First-principles data

InSn$_{2}$Sb (110) [Pmmn, no. 59] by r2SCAN+rVV10 => surface energy 0.68 J/m2
RbMn2AsTe [I4mm] by r2SCAN+rVV10 => net magnetic moment 0.00 μB/atom
LaGe$_{3}$N$_{5}$ [Pna2$_{1}$, no. 33] by r²SCAN => net magnetic moment 0.00 μB/atom
Ni$_{2}$InAlO$_{5}$ [C2/m, no. 12] by r2SCAN+U => formation energy -1.99 eV/atom
Be4As2S [P42/nmc] by r2SCAN+rVV10 => net magnetic moment 0.00 μB/atom
Y$_{2}$Cu$_{3}$O$_{6}$ [P6/mmm, no. 191] by r2SCAN+U => bulk modulus 74 GPa
BaCr2SnS5 [P-1] by r²SCAN => density 3.80 g/cm³, energy above competing phases 29 meV/atom, cohesive energy 4.24 eV/atom
Fe$_{13}$Si$_{2}$ ($\bar{2}$11) [P$\bar{1}$, no. 2] by r²SCAN => surface energy 2.35 J/m2
Sc$_{2}$Ge$_{2}$TeF$_{13}$ [P$\bar{1}$, no. 2] by r2SCAN+rVV10 => density 3.70 g/cm³, energy above competing phases 68 meV/atom, cohesive energy 4.85 eV/atom
YO$_{2}$ [I4/mmm, no. 139] by r²SCAN => shear modulus 83 GPa, Young's modulus 212 GPa
YInW$_{2}$N$_{6}$ [C2/c, no. 15] by r²SCAN => calculated band gap 2.17 eV
GaSi$_{5}$ [P$\bar{3}$m1, no. 164] by r²SCAN => energy above competing phases 20 meV/atom, states at Fermi level 0.04 per eV per atom
Ca$_{11}$La$_{3}$Sm$_{2}$O$_{14}$ [P4/mmm, no. 123] by r2SCAN0 => density 4.90 g/cm³, energy above competing phases 40 meV/atom
MgBeSiO$_{4}$ [Pc, no. 7] by r²SCAN => bulk modulus 112 GPa
Ca$_{2}$SmMgN$_{3}$ [P4/mmm, no. 123] by r²SCAN (remark: 4f moments left out) => net magnetic moment 0.00 μB/atom
Mn4CoGa [P42/mmc] by r²SCAN => spin polarisation of a current along its best direction 14 %, largest altermagnetic splitting 0.68 eV, mean altermagnetic splitting 0.105 eV, lead of the best altermagnetic order over the best other 54.9 meV per magnetic atom
BiPaNpO$_{6}$ [P3m1, no. 156] by HSE06 (remark: the magnetic order is undecided) => largest atomic moment 2.64 μB, magnetisation 0.29 T, lead of parallel spins over the best other order 0.0 meV per magnetic atom
WReSi [Pnma, no. 62] by r²SCAN => net magnetic moment 0.00 μB/atom
Mn$_{7}$C [P$\bar{1}$, no. 2] by r²SCAN => net magnetic moment 0.00 μB/atom
Mn$_{4}$Rh$_{3}$Pt [I4/mmm, no. 139] by r²SCAN => shear modulus 89 GPa, Young's modulus 226 GPa
ScZr$_{3}$N$_{5}$ [P$\bar{1}$, no. 2] by r²SCAN => density 5.39 g/cm³, cohesive energy 6.83 eV/atom
Fe$_{2}$TaSn [Fm$\bar{3}$m, no. 225] by r²SCAN => formation energy -0.01 eV/atom
Mg$_{2}$WSe$_{4}$ [P2, no. 3] by r2SCAN+rVV10 => net magnetic moment 0.00 μB/atom
Ba$_{2}$Mg$_{3}$O$_{5}$ [Pmmn, no. 59] by r2SCAN+rVV10 => net magnetic moment 0.00 μB/atom